Zr$_3$AlC (No. 63) by phonons alone in r2SCAN, at 300 K => electronic mean free path ℓ at T = 300 K from r²SCAN, with any spin–orbit coupling correction included 3.8 nm, ρ$_{ph}$(300 K) from r2SCAN with any SOC correction 38.92 μΩ cm
Mg$_7$SiN$_6$ (No. 72) by perturbation theory (r2SCAN) => ε$_∞$ (AMSET input) 4.8
Cu$_3$AsS$_4$ (No. 31) by HSE06, on the structure from r2SCAN, of the electrons alone, at long wavelengths => HSE06 birefringence 0.060, refractive index n (HSE06) 2.967 [observed: refractive index 3.12 (enargite, greatest principal value)]
Sc$_5$GeS$_5$ (No. 12) by r²SCAN => r2SCAN square-wire resistivity ρ (w = 8 nm, T = 300 K, any SOC correction included) 44.3 μΩ cm, r2SCAN Drude scattering time τ of electrons at 300 K, including any SOC correction 21.5 fs, r2SCAN Ziman electron-phonon resistivity at 77 K, SOC-corrected where applicable 2.32 μΩ cm, bare plasma frequency from the r2SCAN functional, after any correction for spin-orbit effects 2.95 eV, d ln ρ$_e$-ph/dT at T = 300 K (r2SCAN, SOC-corrected where applicable) 0.401 % per K, ρ$_{max}$/ρ$_{min}$ over directions (r2SCAN, SOC-corrected where applicable) 1.26
fergusonite LuNbO$_4$ (No. 15) by r2SCAN with independent particles and HSE06's gap, where absorption reaches 1 per μm (remark: by direct transitions alone, 0.18 eV above the indirect gap) => photon energy at α = 1 × 10⁴ cm⁻¹ 5.41 eV
Pb$_4$Os$_6$O$_{19}$ (No. 197) by r²SCAN => mass per unit volume 9.66 g/cm³, E$_{hull}$ (compound itself excluded from the hull) 2 meV per atom, cohesive energy 5.15 eV atom⁻¹, DOS at the Fermi level 0.12 per eV per atom
β-InSe (P63/mmc) by AMSET without the carriers' screening of phonons (r2SCAN's bands fitted to HSE06's, with spin-orbit coupling) => hole mobility at 300 K (AMSET) 105 cm2/V·s, maximum p-type power factor at 300 K from AMSET 5.9 μW/(cm K²), Seebeck coefficient calculated with AMSET at 300 K and a hole concentration of 10¹⁹ cm⁻³ 235 μV/K, peak p-type ZT at 300 K with an assumed lattice thermal conductivity 0.16, μ$_h$ (AMSET, 300 K, second-best axis) 23 cm2/V·s, polar optical phonon scattering rate of holes in the pure crystal at 300 K 51.3 per ps [observed: InSe (phase not stated): hole mobility 5 cm²/(V s)]
In$_5$PbSb$_3$Te (No. 1) by r2SCAN+rVV10 => rigidity modulus 19 GPa, Young's modulus 48 GPa
La3AlC3 (Pnma) by r²SCAN => formation energy -0.18 eV atom⁻¹
Gd$_3$Cu$_3$Sb$_4$ (No. 220) by r²SCAN => rigidity modulus 54 GPa, Young's modulus 132 GPa
Sc$_9$Al$_3$O$_2$ (No. 164) by r²SCAN => largest site-resolved magnetic moment 0.24 μ_B, volume magnetization μ$_{0M}$ 0.17 T, abs((N_↑ − N_↓)/(N_↑ + N_↓)) at E$_F$ 13 %, energy advantage of parallel spin alignment over the best alternative arrangement 6 meV per magnetic atom
NbMo$_2$O$_6$ (No. 136) by r²SCAN => formation energy -2.30 eV atom⁻¹
CaNi$_2$Ge$_2$(102) slab (No. 139), spin-paired calculation by r2SCAN+rVV10 => WF 3.68 eV
Ba2Rh2Sn (C2/c) by G0W0@r2SCAN => G0W0 quasiparticle lifetime of electrons 2 eV above the Fermi level 7.0 fs, inelastic mean free path (IMFP) of 2 eV electrons from G₀W₀ 1.7 nm, inelastic mean free path (IMFP) of 5 eV electrons from G₀W₀ 0.64 nm, hot-hole lifetime at 2 eV (G0W0) 3.1 fs, hole IMFP at 2 eV (G0W0) 0.4 nm
Cu$_2$MgGeTe$_4$(001) slab (No. 121) by r2SCAN+rVV10 => ionisation energy 4.91 eV
CuZn$_2$AlTe$_4$ (No. 121) by r²SCAN => volume per atom 28.0 Å^3/atom
Li$_2$BaMg$_2$Si$_2$ (No. 166) by r2SCAN+rVV10 => magnetic moment 0.00 μB per atom
Hg$_3$TeS$_2$ (No. 5) by HSE => calculated E$_g$^dir 1.38 eV
Ba2GeAs2 (P21/c) by r2SCAN+rVV10 => maximum directional lattice thermal conductivity at 300 K from the Boltzmann transport equation with r2SCAN 1.87 W/(m K)
Y$_3$Ge$_7$ (No. 65) by r2SCAN, from the optical spectrum => free-carrier plasma energy 4.27 eV
Y$_6$CN$_2$(001) slab (No. 12) by r²SCAN => WF 4.01 eV
NaCl-type ZnS by HSE => calculated band gap 0.73 eV [observed: ZnS (β, zincblende, F-43m): band gap 3.84 eV]
L21 ErAu$_2$In by r²SCAN => mass per unit volume 13.69 g/cm³, E$_{hull}$ (compound itself excluded from the hull) -10 meV per atom, DOS at the Fermi level 0.39 per eV per atom
In$_3$PS$_3$ (No. 31) by r²SCAN => formation energy -0.61 eV atom⁻¹
Ag3BO3 (R-3c) by r2SCAN+rVV10 => magnetic moment 0.00 μB per atom
AgIn$_5$Te$_8$ (No. 111), gap: HSE06, wavelength: 589, thickness: 500 by r2SCAN+rVV10 => calculated Kane energy E$_P$ of the lowest direct interband transition 3.40 eV
MgSb2Te4 (R-3m) by HSE => calculated E$_g$^dir 0.57 eV
WC-type ZrSe (P-6m2) by r²SCAN => volume per atom 20.1 Å^3/atom
Li4Ca2MgSi2N6 (C2/m) by r2SCANh => magnetic moment 0.00 μB per atom
Ca$_6$AlCr$_3$Si$_6$O$_{24}$ (No. 15) by r2SCAN+U => phonon mean free path at 50% cumulative lattice thermal conductivity at 300 K (BTE, r2SCAN+U) 68.0 nm, four-phonon scattering fraction for heat-carrying modes at 300 K from the Boltzmann transport equation with r2SCAN+U 2.8 %
D03-ordered Fe$_3$Al(331) slab by r²SCAN => WF 4.33 eV
HfSi2 (Fddd) by r²SCAN => rigidity modulus 109 GPa, Young's modulus 261 GPa